RhCu2Al3 [P-3m1]
functional: PET-OMat-S (machine-learned potential)
C44: 46.04 GPa
polycrystalline Poisson's ratio ν (Hill average): 0.335
aggregate compressional wave velocity VP: 5.719 km s⁻¹
isotropic aggregate VS: 2.852 km s⁻¹
ΘD (elastic): 401.6 K